Computed values

DFT (PBEsol) predicts that hexagonal InScO3 (space group P6_3/mmc, No. 194) has a bulk modulus B of 165 GPa.
PET-OMat-S (machine-learned potential) predicts that tetragonal Hf7Ir (space group I4/mmm, No. 139) has a bulk modulus B of 119 GPa.
PET-MAD-S 1.6 (machine-learned potential) predicts that tetragonal SrTiPt2Al (space group I-4m2, No. 119) has a bulk modulus B of 97 GPa.
DFT (PBEsol) gives rhombohedral NaLaTe2 (space group R-3m, No. 166) a bulk modulus B of 29 GPa.
PET-MAD-S 1.6+D3(BJ) (machine-learned potential) predicts that Cd3Hg3Se2Te4 (space group C222) has a bulk modulus B of 43 GPa.
DFT (PBEsol) predicts that rhombohedral YIn (space group R-3m, No. 166) has a bulk modulus B of 64 GPa.
MACE-MPA-0 (machine-learned potential) gives monoclinic YGa2Cu3O6 (space group C2/m, No. 12) a bulk modulus B of 127 GPa.
hybrid DFT (HSE06) gives rhombohedral NaLaScNbO6 (space group R3, No. 146) a bulk modulus B of 98 GPa.
SevenNet-l3i5 (machine-learned potential) gives monoclinic Mg2Si2PSb2As (space group C2, No. 5) a bulk modulus B of 53 GPa.
DFT (r2SCAN) predicts that orthorhombic CaLaRhCu (space group Amm2, No. 38) has a bulk modulus B of 57 GPa.
DFT (PBEsol) predicts that orthorhombic B5N3P2 (space group Imm2, No. 44) has a bulk modulus B of 248 GPa.
MACE-MPA-0 (machine-learned potential) predicts that cubic PtPdSi (space group F-43m, No. 216) has a bulk modulus B of 165 GPa.
DFT (PBEsol) predicts that orthorhombic Ag2CdGeS2Se2 (space group Fmm2, No. 42) has a bulk modulus B of 61 GPa.
PET-OMAD-S (machine-learned potential) gives rhombohedral Ge7S5Se2 (space group R-3m, No. 166) a bulk modulus B of 69 GPa.
PET-MAD-S 1.6 (machine-learned potential) gives trigonal RbLiZrF6 (space group P312, No. 149) a bulk modulus B of 28 GPa.
DFT (PBEsol) predicts that LaRuAs2 (space group R-3m) has a bulk modulus B of 120 GPa.
PET-OMat-S (machine-learned potential) gives tetragonal CaNiSi (space group P4/nmm, No. 129) a bulk modulus B of 58 GPa.
rVV10 predicts that triclinic Al4Se3SCl4 (space group P1, No. 1) has a bulk modulus B of 19 GPa.
PET-OMat-S (machine-learned potential) gives tetragonal MgCu2PbTe4 (space group I-42m, No. 121) a bulk modulus B of 41 GPa.
SevenNet-l3i5 (machine-learned potential) gives rhombohedral La2SnN (space group R-3m, No. 166) a bulk modulus B of 79 GPa.
HISS gives tetragonal LaRu2SiAs (space group I4mm, No. 107) a bulk modulus B of 141 GPa.
DFT (PBEsol) predicts that Cu9Sn2Rh (space group Immm) has a bulk modulus B of 145 GPa.
DFT (PBEsol) predicts that hexagonal YPtSn (space group P6_3mc, No. 186) has a bulk modulus B of 107 GPa.
PET-OMat-S (machine-learned potential) gives monoclinic InAgAs2 (space group P2/m, No. 10) a bulk modulus B of 38 GPa.
Stillinger-Weber (force field) predicts that trigonal Hg4Se3Te (space group P3m1, No. 156) has a bulk modulus B of 48 GPa.
DFT (PBEsol) predicts that In2GaAlSb2As2 (space group P1) has a bulk modulus B of 54 GPa.
rVV10 predicts that trigonal Sn4ZrS9Te (space group P3m1, No. 156) has a bulk modulus B of 33 GPa.
PET-OMat-S (machine-learned potential) gives tetragonal Ca4SnAs (space group P4/mmm, No. 123) a bulk modulus B of 33 GPa.
PET-OMAD-S (machine-learned potential) gives trigonal BaSr2Sb2 (space group P-3m1, No. 164) a bulk modulus B of 28 GPa.
DFT (PBEsol) predicts that W4Si7Ge (space group Imm2) has a bulk modulus B of 227 GPa.
DFT (PBEsol) predicts that cubic PtInSi (space group F-43m, No. 216) has a bulk modulus B of 129 GPa.
PET-OMat-S (machine-learned potential) gives cubic InCuSn (space group F-43m, No. 216) a bulk modulus B of 63 GPa.